First-principles data

With optB88-vdW//rev-vdW-DF2, we obtain for adsorbed SiH4 on tetragonal MoSi2(112) (Si termination, 6.5 Br/nm² preadsorbed) (periodic surface cell of 1.24 square nanometres) (remark: the same calculation in rev-vdW-DF2 missed its lab check on clean surfaces; the surface itself rearranges; the layer has a lower arrangement that the search missed) an adsorption energy E_ads (negative = bound) of -0.31 eV and a weakening of adsorption relative to the clean surface (positive if weaker) of -0.03 eV.